[binary-encounter-Bethe (BEB) theory on Hartree-Fock orbitals with an ωB97M-V threshold] gaseous HfCl3(NiPr2), name: trichloro(diisopropylamido)hafnium (remark: not checked against measurements; Hartree-Fock's electronic state may differ from DFT's): total electron-impact ionization cross section Q_ion(10 eV) = 0.190 Å², total electron-impact ionization cross section Q_ion(12 eV) = 0.496 Å², total electron-impact ionization cross section Q_ion(15 eV) = 2.69 Å², total electron-impact ionization cross section Q_ion(20 eV) = 9.47 Å², total electron-impact ionization cross section Q_ion(30 eV) = 19.2 Å², total electron-impact ionization cross section Q_ion(50 eV) = 27.5 Å²
[rev-vdW-DF2 on r2SCAN+rVV10 geometries] single Ta atom on freestanding pristine monolayer 1T-TiS2 (remark: the same calculation in r2SCAN+rVV10 missed its lab check; a lower state that displaces an atom of the sheet isn't counted): binding energy at the most stable site, relative to the free atom (positive = bound) = 7.63 eV
[ωB97M-V//ωB97X-D3(BJ)] gas-phase dissociation TaMeCl3⁺ → TaCl3⁺ + CH3 (remark: not checked against measurements): dissociation energy D_0 = 3.60 eV
[r2SCAN-D4//ωB97X-D3(BJ)] the gas-phase dissociative ionization e⁻ + Os(OH)3 → Os(OH)2 + OH⁺ + 2 e⁻ (remark: not checked against measurements; includes a large, rough spin-orbit shift; a ground state's spin is unsure): thermodynamic energy threshold E_thr at 0 K = 16.59 eV
[r2SCAN-D4//ωB97X-D3(BJ)] gas-phase dissociative electron attachment e⁻ + TaCl(NMe2) → TaCl + NMe2⁻ (remark: not checked against measurements; a ground state's spin is unsure): thermodynamic energy threshold E_thr at 0 K = 4.04 eV
[HSE06 hybrid DFT] zinc-blende indium phosphide in F-43m, P interstitial (P_i), charge +2, spin 1/2, about C3v symmetry, nucleus: P with 1 P at 2.34 Å and 4 In at 2.63 to 2.75 Å, 2.34 Å from the atom with the most spin, mean of 3 alike (remark: this charge is never the stable one; the isotropic part lacks core polarization): isotropic ³¹P hyperfine coupling constant = 60.1 MHz, ³¹P anisotropic hyperfine coupling constant b (A∥ = a + 2b) = 25.1 MHz
[DD-PBE0] N on O's site in amorphous In-Ga-Zn oxide (In:Ga:Zn = 1:1:4), at an O site originally bonded to Ga at 1.84 Å, Ga at 1.88 Å, Zn at 2.02 Å, Zn at 2.25 Å, Fermi level at the conduction band minimum, against ½N2 and ½O2 (remark: a learned potential made the glass; not checked against measurements, and a related check on crystals missed; one site in one model; includes a lasting rearrangement of the glass): formation energy in charge state -1 = 3.27 eV
[r2SCAN meta-GGA] aluminum nitride in P6_3mc, ordered alloy with yttrium at a site fraction x = 1/2 on the aluminum sublattice, wurtzite-type, uncharged AlYN2 cell in space group P3m1 with full (0001) monolayers of Y, [0001] tensile loading with all other stresses relaxed to zero: deformation energy ΔE at 1% strain in tension = 0.6 meV atom⁻¹, deformation energy ΔE at 2.5% strain in tension = 4.1 meV atom⁻¹, deformation energy ΔE at 5% strain in tension = 17.5 meV atom⁻¹, deformation energy ΔE at 7.5% strain in tension = 40.8 meV atom⁻¹, deformation energy ΔE at 10% strain in tension = 74.0 meV atom⁻¹, deformation energy ΔE at 12.5% strain in tension = 116.2 meV atom⁻¹
[r2SCAN+rVV10//rev-vdW-DF2] elementary step CHOH* + * → HCO* + H* on Al3Ta(110) with Al termination (remark: the same calculation in rev-vdW-DF2 missed its lab check): activation energy from the adsorbed reactant = 1.01 eV
[LAK on r2SCAN geometries] a-InGaZnO4 (cooling rate 3 K/ps), O atom (neighbours Ga at 1.85 Å (which has 4 O), Ga at 1.96 Å (4 O), In at 2.17 Å (6 O); 2.79 Å from the defect) at an O vacancy (charge +1; the missing O was bonded to 1 Ga and 2 Zn; nearest metals Ga at 1.5 Å, Zn at 2.0 Å, Zn at 2.0 Å, Ga at 2.9 Å and Ga at 3.0 Å) (remark: not checked against measurements; a learned potential made the glass; this form is never the stable one in HSE06): Fermi contact coupling A_iso of ¹⁷O = -37.8 MHz, smallest-magnitude principal value of the ¹⁷O hyperfine tensor = -27.8 MHz, intermediate-magnitude principal value of the ¹⁷O hyperfine tensor = -28.0 MHz, ¹⁷O hyperfine tensor eigenvalue of greatest magnitude = -57.6 MHz
[PW6B95-D3(BJ)//ωB97X-D3(BJ)] gas-phase ligand exchange Rh(acac)3 + AlH3 → RhH(acac)2 + AlH2(acac), acac: acetylacetonate (remark: not checked against measurements): enthalpy change of the reaction at 298 K = -202.5 kJ/mol
[ωB97M-V//ωB97X-D3(BJ)] the gas-phase dissociation AlF3 → AlF2 + F (remark: not checked against measurements): bond dissociation energy (BDE) at 0 K = 6.64 eV
[r2SCAN+rVV10] unsupported 6-cation-layer HfO2 (010) slab cleaved from the monoclinic P21/c phase, double-sided NH3 adsorption, 2 per side per 26 Å² cell (remark: not checked against measurements; sensitive to the arrangement of H): magnitude of the vacuum-level offset between the two faces = 0.01 eV, ionisation potential shift relative to the clean slab (measured from the bulk valence band maximum, averaged over the two faces) = -3.55 eV
[rev-vdW-DF2] the reaction NH3* + I* → NH2* + HI* on Ni/Si-terminated NiSi(111): TS N···H distance (bond cleavage) = 2.88 Å, H-I bond length in the transition state (forming bond) = 1.64 Å, ν_imag of the transition state (magnitude, slab frozen) = 170 cm^-1, net Bader charge on the adsorbate in the activated complex = -0.76 e, zero-point energy correction to the forward activation energy = -0.23 eV
[DFT (PBEsol)] single-layer In2Se3 (α-In2Se3 prototype), biaxial strain ε = -4%, uniform polarization switching, fixed cell (remark: not checked against measurements; rough): barrier out of a deeper well on the path = 115 meV per 5-atom cell
[ωB97X-D3(BJ)] the reactant complex of the gas-phase oxidative addition Ru(dmbd)(CO)2 + SiH2Cl2 → RuH(SiHCl2)(dmbd)(CO)2, singlet; dmbd: 2,3-dimethylbutadiene: r_Si–H (bond cleaved in the reaction) = 1.47 Å, MBO(Si–H) for the bond broken during the reaction = 0.95, distance between the Ru and Si atoms that become bonded in the reaction = 3.29 Å, Ru–Si Mayer BO (bond made in the reaction) = 0.08, distance between the Ru and H atoms that become bonded in the reaction = 3.39 Å, Ru–H Mayer BO (bond made in the reaction) = 0.00
[scalar-relativistic r2SCAN] O + V system (two neutral atoms in free space), most stable electronic state found: HOMO energy at 0.125 Å = -3.32 eV, HOMO energy at 0.15 Å = -3.13 eV, HOMO energy at 0.2 Å = -2.91 eV, HOMO energy at 0.25 Å = -2.80 eV, HOMO energy at 0.3 Å = -2.88 eV, HOMO energy at 0.35 Å = -3.04 eV
[HSE06 on r2SCAN geometries] amorphous ternary oxide containing indium and zinc in a mole ratio of 1 to 5, O atom (bonded to 4 Zn; 2.08 Å from the defect) at interstitial H (charge +1; as a hydroxyl; nearest metals Zn at 2.4 Å, Zn at 2.5 Å, Zn at 2.6 Å, Zn at 2.6 Å and Zn at 2.7 Å) (remark: such values missed their lab check; a learned potential made the glass; includes a lasting rearrangement of the glass): C_Q(¹⁷O) = 2.67 MHz
[DFT-LDA] rutile TiO2 with 1 Zr for Ti in 8 formula units, (101) film clamped to the lattice of IrO2, space group P-1, the ideal rutile cell's axes (remark: the same calculation in r2SCAN+rVV10 missed its lab check; for one orientation of the dopants; its symmetry isn't settled; r2SCAN+rVV10 missed a lab check of how strain shifts anatase's soft mode; undoped rutile TiO2 comes out much too soft): soft-mode frequency along the a axis = 2 cm^-1, wavenumber of the soft transverse optical phonon polarised along b = 2 cm^-1, soft-mode frequency along the c axis = 2 cm^-1, fractional soft-mode contribution to ε_ion along a = 0.88, soft-mode share of the b-axis lattice permittivity = 0.27, soft-mode fraction of the ionic dielectric constant along c = 0.30
[r2SCAN+rVV10] freestanding anatase-phase (I41/amd) TiO2 nanosheet with (001) faces and 6 cation layers, (2×2) cell, 3 H2O(ads)/57 Å² on each side (remark: the same calculation in HSE06 missed its lab check; sensitive to the arrangement of H; the k-mesh can miss a band edge): ionisation energy from the bulk band edge (mean of both faces) = 7.13 eV
[r2SCAN+rVV10] a-Si3N4 slab terminated by NH2 (4.3 nm⁻²) and NH (4.3 nm⁻²), RuO4 adsorbed on a full inhibitor layer of methanesulfonic acid (bound by MeSO3H + NH2* → CH3SO3* + NH3; 3.4 per nm²), cell footprint 1.16 nm² (remark: one patch of a glass that a learned potential made; the slab has a lower form): minimum Ru(molecule)–O(inhibitor) distance = 2.82 Å, precursor Ru height above the top non-hydrogen atom of the undisturbed layer = 0.4 Å, net Bader charge of the adsorbed molecule = -0.05 e
[r2SCAN meta-GGA] Pt in Fm-3m, in shear on (111) along [1-10], other stresses relaxed (remark: a lower, probably false magnetic state was set aside): strain energy at 7% shear strain = 6.2 meV atom⁻¹
[scalar-relativistic CCSD(T)] an isolated pair of neutral K and I atoms, lowest electronic state found, relative to the separate atoms (remark: not checked against measurements): interatomic potential at 0.4 Å = 3232.4 eV, interatomic potential at 0.45 Å = 2358.8 eV, interatomic potential at 0.5 Å = 1774.6 eV, interatomic potential at 0.6 Å = 1031.3 eV, interatomic potential at 0.7 Å = 621.1 eV, interatomic potential at 0.8 Å = 399.6 eV
[r2SCAN with semicore states] a-InGaZnO (In:Ga:Zn = 1:3:6), O atom (bonded to 1 Ga and 3 Zn at 1.87 to 2.21 Å), defect-free, melt-quenched sample 3 (remark: such values missed their lab check; a learned potential made the glass; the sign means little, as η is near 1): C_Q(¹⁷O) = 3.28 MHz
[rev-vdW-DF2] elementary step PF2* + * → PF* + F* on Mo3Si(110) with Si termination (remark: not checked against measurements): reaction energy E_rxn, non-interacting separate adsorbates = -0.63 eV
[r2SCAN on r2SCAN+rVV10 geometries] bare CoSi2(111), ending in a Si-Co-Si trilayer, O atom (bonded to C and Si) of intact adsorbed Si(OEt)4, coverage 0.91 per nm² (remark: the hole is probably overscreened in this small cell): Bader charge on O in the core-hole state, including the charge of the hole = -0.79 e, adsorbate's uptake of Bader electrons in response to core ionisation (overstates the charge transfer) = 0.49
[PBE0-D3(BJ)//ωB97X-D3(BJ)] gas-phase ion-pair formation e⁻ + nOctSH → CH3CH2CH2CH2CH2CH2CH2CH2S⁺ (rearranged) + H⁻ + e⁻, parent molecule: 1-octanethiol (remark: not checked against measurements): thermodynamic energy threshold E_thr at 0 K = 9.50 eV
[r2SCAN+rVV10] non-polar orthorhombic (Pbcn) HfO2 with Ge on 18.8% of the cation sites, stress-free, one quasi-random Hf26Ge6O64 cell (remark: not checked against measurements): shortest pseudocubic lattice parameter = 4.832 Å, pseudocubic lattice parameter bpc, with apc ≤ bpc ≤ cpc = 5.100 Å, long-axis lattice parameter of the pseudocubic cell = 5.585 Å
[r2SCAN meta-GGA] polar orthorhombic (Pca21) Hf0.5Zr0.5O2 with Y on 3.12% of the cation sites, Gd on 3.12% of the cation sites and compensating vacancies on 1.56% of the O sites, stress-free, one quasi-random Hf15Zr15YGdO63 cell, uniform polarization reversal with oxygen crossing the cation planes, through Pbcm (remark: not checked against measurements): energy barrier to polarisation reversal, ΔEb = 155.4 meV per formula unit, energy of the switched state relative to the initial state, with the dopant sites unchanged = 3.6 meV per formula unit, c-axis spontaneous polarization, half the polarization change on switching = 67.5 μC/cm2
[rev-vdW-DF2//PBE0-D3(BJ)] gas-phase reaction Nb(CH3O)5 → Nb(CH3O)3(HCHO) + CH3OH (remark: not checked against measurements): reaction enthalpy ΔrH at T = 298 K = 157.1 kJ/mol
[r2SCAN-D4/SMD//B3LYP-D4 with 12 explicit outer waters] aqueous half-reaction [Au(C2O4)(OH)(H2O)] + 2 e⁻ ⇌ [Au(C2O4)(OH)]²⁻ + H2O, ligand, in any protonation state: oxalate (remark: the method's mean absolute error on like measurements is 0.30 V): E° vs SHE = 0.65 V
[transition-state theory on PBEsol with r2SCAN+rVV10's prefactor] single Cu adatom on the Ag(111) surface (remark: the same calculation in r2SCAN+rVV10 missed its lab check on barriers; only a scale, as the barrier is under 3 kT): site-to-site jump frequency per path along the easiest direction at 100 °C = 1.3e+11 s⁻¹, site-to-site jump frequency per path along the easiest direction at 250 °C = 2.9e+11 s⁻¹, site-to-site jump frequency per path along the easiest direction at 400 °C = 4.5e+11 s⁻¹